HSE06 run on Ga3Al3P4As2 (Cm, monoclinic), Zn replacing Ga (Zn_Ga) (site 3 of 3), 1 in 9 finished: calculated largest energy gap near the Fermi level = 1.842 eV, calculated energy gap between occupied and unoccupied states = 0.000 eV